formula & space group & case & functional & remark & density of states within about 0.4 eV of the Fermi level [states/eV per atom] \\
\hline
Mg7Sn & I4/mmm & In substituting for Sn, 1 in 9 & LDA & - & 0.397 \\
CaSn$_2$ & R-3m & Cd at the Sn position (CdSn) (6-fold site), substitution level 1/16 & r²SCAN & - & 0.158 \\
Ir$_3$Rh & C2/m & neutral Ir on the Rh site (IrRh), 32-atom supercell & r2SCAN+SOC & - & 0.972 \\
Cu$_2$GeTe$_3$ & Imm2 & - & LDA & - & 0.269 \\
MgZr$_3$Rh$_4$ & R-3m & neutral Mg on the Rh site (MgRh) (14-fold site), 32-atom supercell & optB86b-vdW & - & 0.745 \\
La$_4$PdPt$_7$Ag$_2$Ga$_6$ & I-42m & - & r²SCAN & - & 0.502 \\
Au$_4$Ga$_3$Sn$_3$ & P3m1 & neutral Sn monovacancy (VSn) (site 3 of 3), 40-atom supercell & r2SCAN+SOC & - & 0.338 \\
CaRh$_3$GaGe & P-6m2 & Li at the Ga position (LiGa), substitution level 1/6 & r2SCAN+rVV10 & - & 0.472 \\
CaPdIn & P31m & - & optB88-vdW & - & 0.505 \\
Mg3Rh3In & R-3m & Cu substituting for Rh, 1 in 12 & HSE12 & - & 0.177 \\
Mg$_2$NiTe$_3$ & P6$_3$22 & - & MVS & not the ground state; doubtful & 0.493 \\
Ta$_2$Sn$_2$S$_7$Se & P3m1 & - & LDA & - & 0.306 \\